compound & symmetry & system & method & remark & result \\
\hline
amorphous In-Ga-Zn oxide (In:Ga:Zn = 1:4:1) & - & Ga atom (neighbours O at 1.81, 1.84 and 1.95 Å; nearest metal Zn at 2.95 Å; 1.67 Å from the defect) with the most spin in its sphere at an O vacancy (charge +1; the missing O was bonded to 1 In, 2 Ga and 1 Zn; nearest metals Ga at 1.7 Å, Zn at 2.0 Å, Ga at 2.3 Å, In at 2.4 Å and Ga at 3.5 Å) & HSE06 on r²SCAN geometries & a learned potential made the glass; this form is never the stable one in HSE06 & atomic s spin population ρs in the PAW sphere 0.094 electrons; np↑ − np↓ within the atomic PAW sphere 0.111 electrons; local d spin magnetization in the PAW sphere 0.011 electrons \\
the aqueous cleavage of the Si-Si bond of Si(SiH3)2(OH)-SiH3 (a cluster model of silicon) by H3PO4 & - & 3 further explicit waters, etchant at 1 mol/L, direct path with no adduct & LC-ωPBE-D3(BJ)/SMD//B3LYP-D4 & this method missed its lab check & Gibbs free energy barrier at 25 °C (largest rise from the reactants or any preceding minimum) 135.1 kJ/mol; log10 of the reaction rate per bond in 1/s from the Eyring equation at 25 °C with 1 M etchant -10.9 \\
amorphous SiO2 surface bearing 4.1 OH groups per nm² & - & reaction O-H* + Ru(tmm)(CO)3 → O-Ru(CO)3(tmm·H)* (Ru(tmm)(CO)3 = tricarbonyl(trimethylenemethane)ruthenium) at a full inhibitor layer of butyl(dimethylamino)dimethylsilane (bound by SiMe2(nBu)(NMe2) + H* → SiC6H15* + C2H7N; 2.1 per nm²), less one molecule per cell,, 1.45 nm² periodic slab model & ωB97M-V//r²SCAN+rVV10 & not checked against measurements; from a constrained structure, not a true saddle; one patch of a glass that a learned potential made; the slab has a lower form & transition-state energy relative to the separated reactants 0.74 eV; reaction barrier from the adsorbed state 1.48 eV; change in transition-state energy on inhibition, inhibited minus uninhibited, most favourable site on each surface 0.61 eV \\
diamond cubic elemental silicon & - & O_i–V_Si complex, charge -1, spin 1/2, about C2v symmetry, nucleus: Si with 3 Si at 2.33 to 2.38 Å, with the most spin, mean of 2 alike & hybrid DFT (HSE06) & - & Voronoi spin population of the atom 0.279 electrons; s contribution to the site's PAW-sphere spin magnetisation 0.045 electrons; Np↑ − Np↓ in the atom's PAW sphere 0.089 electrons; d-projected spin magnetization within the atom's PAW sphere -0.001 electrons \\
bare Mo(110) & - & reaction C4H7O* + H2O → butanal + OH* at a full inhibitor layer of butanal (bound by butanal → C4H7O* + ½ H2; 5.9 per nm²), 1.54 nm² cell, gas at 10 Pa & transition-state theory on optB88-vdW//r²SCAN+rVV10 & r2SCAN+rVV10 missed its lab check on layers' densities and losses; the reference surface relaxed to a lower form & Ea for desorption of the gaseous product (Arrhenius, 250 °C) 0.67 eV; decadic logarithm of the rate constant for release of the gaseous product from the surface in s⁻¹ at 250 °C 12.3 \\
SiH2I2 adsorbed on Co/Si-terminated CoSi2(110) & - & - & rev-vdW-DF2 & this method missed its lab check on binding energies & adsorption free energy in the harmonic approximation at 200 °C and 10 Pa 0.34 eV; adsorption free energy in the harmonic approximation at 300 °C and 10 Pa 0.60 eV; adsorption free energy in the harmonic approximation at 400 °C and 10 Pa 0.85 eV \\
gas-phase GeH⁺ production via e⁻ + GeH(GeH3) → GeH⁺ + GeH3 + 2e⁻ & - & - & PBE0-D3(BJ)//ωB97X-D3(BJ) & not checked against measurements & thermochemical threshold at 0 K 10.18 eV \\
clean (0001)-oriented α-Al2O3 surface & - & Cl atom (bonded to Al of the surface; Cl-surface Al 2.13 Å) of reacted SiH2Cl2 (split into SiH2 (on O) and 2 × Cl (on Al)), θ = 0.73 nm⁻² & r²SCAN ΔSCF on r²SCAN+rVV10 geometries & its lab check passed, but had no case like this; other products may be lower & binding energy Eb of the chlorine 2p3/2 level with respect to the vacuum level of the surface without adsorbates (calibrated to one measured line) 202.83 eV \\
TiO2 with a rutile-type crystal structure & - & (110) film strained 25% of the way to the lattice of RuO2, space group Cmm2, the ideal rutile cell's axes a ≤ b & DFT (PBEsol) & not checked against measurements; its symmetry isn't settled & lattice parameter along the a axis 4.569 Å; b lattice parameter 4.569 Å; lattice parameter c 2.978 Å; cell volume divided by the number of formula units 31.08 Å3; largest deviation of α, β or γ from 90° 0.2 degrees \\
the gas-phase reaction CH3CH2CH2CH2CH3 → CH3CH2CH2 + C2H5 & - & - & a collision-limit estimate on r²SCAN-D4//PBE0-D3(BJ) with Lindemann falloff & not checked against measurements & log10 of the upper limit to the rate constant in s⁻¹ at 300 °C in 100 Pa of N2 -8.8 \\
Cd on Ga's site in free-standing monolayer GaS & - & - & hybrid DFT (HSE06) & such sites, shapes and spins missed their lab check & N_↑ − N_↓ (q = -1) 0.0 μB; shortest Cd–S bond length, charge state -1 2.55 Å; Bader charge of the Cd atom in charge state -1 0.58 e \\
amorphous HfO2 surface bearing 6.7 OH groups per nm² & - & reaction HfCl4 → HfCl3* + Cl* at a full inhibitor layer of butylphosphonic acid (bound by BuPO3H2 + OH* → PC4H10O3* + H2O; 3.3 per nm²), 1.19 nm² slab cell, gas phase at 10 Pa & transition-state theory on rev-vdW-DF2//r²SCAN+rVV10 & not checked against measurements; a lower path may exist; from a constrained structure, not a true saddle; one patch of a glass that a learned potential made; the top may be a constrained point on the way into the layer; with estimated vibrations & common logarithm of the forward reaction rate coefficient (per second, from the adsorbed state) at 250 °C 5.0 \\
Cl-covered Si0.5Ge0.5(001)-2×1, strained to the lattice of Si (−2.0%) & - & reaction SiCl2(g) + Cl* → SiCl3* (insertion in a surface bond) at a surface Si atom, 2.36 nm² cell & transition-state theory on ωB97M-V//r²SCAN+rVV10 & not checked against measurements; one random arrangement of the alloy & log10 of the rate coefficient in s⁻¹ for crossing the barrier out of the adsorbed state at 800 °C 9.1 \\
bare Ir(111) surface & - & reaction Ru(tmm)(CO)3 → C7H5O3Ru* + H* (by C-H scission; Ru(tmm)(CO)3 = tricarbonyl(trimethylenemethane)ruthenium), 1.02 nm² periodic slab model & RPBE//r²SCAN+rVV10 & not checked against measurements & reaction energy with the products still adsorbed, referenced to the separated reactants -0.47 eV \\
gas-phase electron-impact ion-pair formation e⁻ + (GaBr3)2 → GaBr3⁺ + GaBr3⁻ + e⁻ & - & - & ωB97M-V//ωB97X-D3(BJ) & not checked against measurements & thermochemical threshold at 0 K 9.24 eV \\
the gas-phase reaction Ag(hfac)(NH3) → Ag(hfac) + NH3 & - & hfac: hexafluoroacetylacetonato & ωB97M(2)//PBE0-D3(BJ) & not checked against measurements & bond dissociation energy at 298 K (as an enthalpy) 107.8 kJ/mol \\
Rh2Si(110) surface & Pnma, #62 & outer planes as cut: Si/Si/Rh/Rh at depths of 0.0/0.2/0.4/0.8 Å, axes: 5.5 × 3.9 × 7.4 Å & rev-vdW-DF2 & not checked against measurements & surface energy σ (at mid-range chemical potentials) 2.27 J/m²; surface energy σ (Si-poor limit) 2.43 J/m²; surface energy σ (Si-rich limit) 2.12 J/m² \\
PCl2(SH) → PCl(SH) + Cl (gas phase) & - & - & B2GP-PLYP-D3(BJ)//ωB97X-D3(BJ) & not checked against measurements & dissociation energy at 0 K 3.16 eV \\
entrance-channel complex of the gas-phase HfCl4 + SiH3OH → Hf(OSiH3)Cl3 + HCl reaction & - & singlet; second reactant: a molecular model of a lone silanol, in its smallest model; surface modeled: silica & r²SCAN-D4//ωB97X-D3(BJ) & not checked against measurements & enthalpy relative to the separated reactants at 298 K -63.1 kJ/mol \\
electron-induced loss of a singly charged hydrogen cation from gas-phase As2H4 leaving neutral AsH2AsH and 2 free electrons & - & parent molecule: diarsane & ωB97M-V//ωB97X-D3(BJ) & - & thermochemical threshold at 0 K 16.48 eV \\
OH-terminated m-ZrO2(-111) (4.5 bridging OH nm⁻²) & - & Cl atom (in ClF; bonded to F, and to 2 O of the surface) of reacted ClF3 (split into ClF (on O) and 2 × F (on Zr)), θ = 0.75 nm⁻² & r²SCAN ΔSCF on r²SCAN+rVV10 geometries & not checked against measurements; other products may be lower & initial-state term of ΔEB(Cl 2p3/2) relative to Cl attached to 3 F in ClF3 gas -2.14 eV \\
the eighth intermediate in the aqueous cleavage of the Si-N bond of Si(NH2)3-NHSi(OH)3 (a cluster model of silicon nitride) by water (helped by H3PO4) & - & 3 further explicit waters, etchant at 1 mol/L, associative path; at this point: adduct & B3LYP-D4/C-PCM & - & Si–N_LG distance (LG: leaving group) 1.851 Å; interatomic distance between Si and O in the new bond 1.638 Å; angle between the newly formed bond and the leaving-group bond 113 degrees \\
the gas-phase dissociation Ge(CH2SiMe3)Cl3⁺ → Ge(CH2SiMe3)Cl2⁺ + Cl & - & - & ωB97M-V//ωB97X-D3(BJ) & not checked against measurements & energy change on dissociation at 0 K 1.58 eV \\
the reaction CH3CCH2N(CH3)CH3* → CH3CCHN(CH3)CH3* + H* on Al/Ni-terminated NiAl(110) & - & - & r²SCAN+rVV10//rev-vdW-DF2 & not checked against measurements & reaction energy E_rxn, non-interacting separate adsorbates -0.38 eV \\